We ran HSE06 hybrid DFT on LaAlTa2O8 (Cmmm, #65) and found that its computed band gap is 4.30 eV.
When KTlS3 (Cmc21) (+3.38% shear strain between [001] and [010]) is calculated with GW (G₀W₀@HSE06), the computed band gap is 2.26 eV.
When Sr2ScO3Cl (P4/nmm, #129) (-3% uniaxial strain along [110]) is calculated with DFT-LDA, the computed band gap is 3.69 eV.
We ran r2SCAN meta-GGA on Mn9CoPt2 (P-3m1, #164) (remark: not the ground state) and found that its computed band gap is 0.00 eV.
When Zr3MoSi2 (Fmm2) is calculated with DFT-LDA, the computed band gap is 0.00 eV.
When Cu4Sn (I4/m, #87) is calculated with DFT-LDA, the computed band gap is 0.00 eV.
When Fe5Ni (P4/mmm, #123) (+1.5% uniaxial strain along [001]) is calculated with PBEsol+DMFT (remark: not the ground state), the computed band gap is 0.00 eV.
When WPt5 (P-62m, #189) (at 6 GPa) is calculated with HSE12s, the computed band gap is 0.00 eV.